Simulation summary

[r²SCAN+rVV10 on rescaled rev-vdW-DF2 geometries] Br in place of one Si atom 0.5 Å below the Si-terminated tetragonal WSi2(112) surface, Br relaxes off the site (remark: the same calculation in rev-vdW-DF2 missed its lab check on pure metals): E_sub (Br from HBr(g) − ½H2(g), Si to Si(s)) = -0.61 eV, segregation energy ΔE_seg referenced to a like site 4.4 Å beneath the surface (negative values favour this site) = -5.05 eV
[PBEsol on r²SCAN geometries] Ge on Ti's site in amorphous Ti42C17N41, mean over sites (remark: not checked against measurements; a learned potential made the glass): substitution energy relative to bulk Ge and bulk Ti = 4.52 eV
[RPBE on rescaled rev-vdW-DF2 geometries] single Ta-for-Al substitution 2.2 Å under the mixed Al–Ir termination of IrAl(110) (remark: the same calculation in rev-vdW-DF2 missed its lab check on pure metals): substitutional energy of Ta at the Al site (μ_Ta and μ_Al from the pure solids) = 0.59 eV, segregation energy ΔE_seg referenced to a like site 4.4 Å beneath the surface (negative values favour this site) = -0.63 eV
[RPBE on rescaled rev-vdW-DF2 geometries] substitutional Cu at the Mo site 2.4 Å below the Si-terminated (10-11) surface of hexagonal MoSi2 (remark: the same calculation in rev-vdW-DF2 missed its lab check on pure metals): substitutional energy of Cu at the Mo site (μ_Cu and μ_Mo from the pure solids) = 2.07 eV, segregation energy ΔE_seg referenced to a like site 4.6 Å beneath the surface (negative values favour this site) = -0.63 eV
[r2SCAN] Au_Ni in a-Zr61Ni39, site average (remark: not checked against measurements; a learned potential made the glass; only 2 sites gave a value): substitution energy relative to bulk Au and bulk Ni = -0.32 eV
[BEEF-vdW on rescaled rev-vdW-DF2 geometries] W in place of one N atom 4.8 Å below the N-terminated ε-TaN(10-11) surface, relaxed W position: off-site (remark: the same calculation in rev-vdW-DF2 missed its lab check on pure metals; metastable, as a structure with a displaced host atom lies over 1 eV lower): substitution energy (W taken from solid W, N returned to gaseous NH3 minus 3/2 H2) = 9.59 eV
[BEEF-vdW on rescaled rev-vdW-DF2 geometries] one C atom filling a monovacancy 2.1 Å beneath the Ru(0001) surface, relaxed C position: off-site (remark: the same calculation in rev-vdW-DF2 missed its lab check on pure metals): C-on-Ru formation energy E_form (chemical potentials: gas-phase CH4 − 2 H2 for C, elemental solid for Ru) = 4.08 eV, segregation energy ΔE_seg referenced to a like site 4.2 Å beneath the surface (negative values favour this site) = -0.43 eV
[RPBE on rescaled rev-vdW-DF2 geometries] Mo(321) (stepped surface) with Pt on one top-plane Mo site (remark: the same calculation in rev-vdW-DF2 missed its lab check on pure metals): substitutional energy of Pt at the Mo site (μ_Pt and μ_Mo from the pure solids) = -1.23 eV, segregation energy ΔE_seg referenced to a like site 4.0 Å beneath the surface (negative values favour this site) = -1.53 eV
[rev-vdW-DF2] Ta in place of one Si atom 3.0 Å below the Co/Si-terminated CoSi(100) surface (remark: this method missed its lab check on pure metals; the clean slab may be magnetic): substitutional energy of Ta at the Si site (μ_Ta and μ_Si from the pure solids) = 1.17 eV
[BEEF-vdW on rescaled rev-vdW-DF2 geometries] one Cl atom filling a monovacancy 2.2 Å beneath the W(110) surface (remark: the same calculation in rev-vdW-DF2 missed its lab check on pure metals): E_sub (Cl from HCl(g) − ½H2(g), W to W(s)) = 5.01 eV, segregation energy ΔE_seg referenced to a like site 4.4 Å beneath the surface (negative values favour this site) = -0.25 eV
[rev-vdW-DF2] one Zn-for-Al substitution 4.0 Å deep in Al3Ta(110) with Al termination (remark: this method missed its lab check on pure metals): substitutional energy of Zn at the Al site (μ_Zn and μ_Al from the pure solids) = 0.32 eV
[RPBE on rescaled rev-vdW-DF2 geometries] single F-for-Zr substitution 4.6 Å under the terminating Si plane of ZrSi2(021), axes c < a < b, F relaxes off the site (remark: the same calculation in rev-vdW-DF2 missed its lab check on pure metals): E_sub (F from HF(g) − ½H2(g), Zr to Zr(s)) = 4.77 eV